Computed values

| Compound | Symmetry | System | Method | Remark | Result |
|---|---|---|---|---|---|
| monoclinic MnSbS2Br | #12 | (001)-layered antiferromagnetic order | WC+U | - | net spin moment 0.00 μ_B/atom |
| trigonal Cd2AsCl | #156 | [0001] axis strained uniaxially by +2% | MACE-MPA-0 (machine-learned potential) | doubtful: it relaxed to a cell whose proportions differ from the given one's by over 8%; without LO-TO splitting | ω_max(Γ) 207 cm⁻¹ |